Computed values

r²SCAN+rVV10 with HSE06 band edges gives P63mc InN(0001)A on Pnma Ca2GeO4(101) a valence band step from Ca2GeO4 to InN of 2.02 eV and a conduction band step from Ca2GeO4 to InN of -2.74 eV.

r²SCAN+rVV10 with HSE06 band edges predicts that the Fm-3m LiBr(100)/P2_1/c La2Si2O7(011) heterojunction has a valence band step from La2Si2O7 to LiBr of 0.261 eV and a conduction band step from La2Si2O7 to LiBr of -0.554 eV.

r²SCAN+rVV10 with HSE06 band edges predicts that the F-43m GaAs(110)/Fd-3m ZnAl2S4(110) heterojunction has a valence band step from ZnAl2S4 to GaAs of 1.82 eV and a conduction band step from ZnAl2S4 to GaAs of -0.289 eV.

r²SCAN+rVV10 with HSE06 band edges gives the Fm-3m LiF(100)/I4/mmm Sr4As2O(101) heterojunction a valence band step from Sr4As2O to LiF of -6.44 eV and a conduction band step from Sr4As2O to LiF of 3.67 eV.

r²SCAN+rVV10 with HSE06 band edges predicts that the P4/nmm LaOCl(001)/P4/nmm LaOBr(001) heterojunction has a valence band step from LaOBr to LaOCl of -0.440 eV and a conduction band step from LaOBr to LaOCl of 0.138 eV.

r²SCAN+rVV10 with HSE06 band edges predicts that Fm-3m CaSe(100) on I-42d CuAlTe2(001) has a valence band step from CuAlTe2 to CaSe of 0.554 eV and a conduction band step from CuAlTe2 to CaSe of 1.29 eV.

r²SCAN+rVV10 with HSE06 band edges gives the F-43m GaN(110)/F-43m SiC(110) heterojunction a valence band step from SiC to GaN of -0.872 eV and a conduction band step from SiC to GaN of -0.0918 eV. Measurements on the interface of GaN with SiC find a valence band offset of 0.48 eV (in size, (0001) face, type II, capacitance-voltage). Measurements on the interface of SiC with GaN find a conduction band offset of 0.62 eV (in size, on 6H-SiC, type-II).

r²SCAN+rVV10 with HSE06 band edges predicts that the Pnma Sr3GeO(010)/P4_32_12 ZnP2(001) heterojunction has a valence band step from ZnP2 to Sr3GeO of 1.04 eV and a conduction band step from ZnP2 to Sr3GeO of -0.428 eV.

r²SCAN+rVV10 with HSE06 band edges predicts that the Fm-3m Xe(100)/I-42d CuPN2(101) heterojunction has a valence band step from CuPN2 to Xe of -2.66 eV and a conduction band step from CuPN2 to Xe of 1.02 eV.

r²SCAN+rVV10 with HSE06 band edges predicts that the Pnma SrSnO3(010)/P-1 Nb2Se9(001) heterojunction has a valence band step from Nb2Se9 to SrSnO3 of -0.666 eV and a conduction band step from Nb2Se9 to SrSnO3 of 1.42 eV.

r²SCAN+rVV10 with HSE06 band edges gives the Fm-3m MgS(100)/I4/mmm Ca2ZnN2(001) heterojunction, lattice match 2 a valence band step from Ca2ZnN2 to MgS of -2.29 eV and a conduction band step from Ca2ZnN2 to MgS of -0.0514 eV.

r²SCAN+rVV10 with HSE06 band edges predicts that the F-43m GaAs(110)/Pnma YScO3(100) heterojunction, lattice match 2 has a valence band step from YScO3 to GaAs of 3.25 eV and a conduction band step from YScO3 to GaAs of -1.75 eV.